According to r²SCAN, Pd2Cu3Au3 (space group Immm) has a mean Bader charge (Pd) of -0.08 e, a mean Bader charge (Cu) of 0.36 e and a mean Bader charge (Au) of -0.30 e.
According to r²SCAN, LuCo3B2 (space group P6/mmm) has a field gradient Vzz (Lu) of 24.3 ×10²¹ V/m², a field gradient's asymmetry (Lu) of 0.01, a quadrupole coupling size (Lu) of 2047 MHz, a highest NQR line (Lu) of 439 MHz, a field gradient Vzz (Co) of 4.81 ×10²¹ V/m² and a field gradient's asymmetry (Co) of 0.50.